Crystal, Space group, Method, Result
Mn₈Ge₂B₃, Pmmn, r²SCAN, elastic tensor component C44 92.3 GPa; elastic tensor component C55 105 GPa; elastic tensor component C66 133 GPa
TeSO₅, P1̄, r2SCAN+rVV10, elastic tensor component C11 74.4 GPa; elastic tensor component C12 23.3 GPa; elastic tensor component C13 40.1 GPa; elastic tensor component C22 66.8 GPa; elastic tensor component C23 35.6 GPa; elastic tensor component C33 112 GPa